DFT results

At the r2SCAN level, a neutral vacancy on the boron sublattice (VB) in NbB2 in P6/mmm (referenced to elemental B) (remark: not checked against measurements; the real crystal is probably full of vacancies, unlike this ideal one) shows a formation energy of 0.18 eV.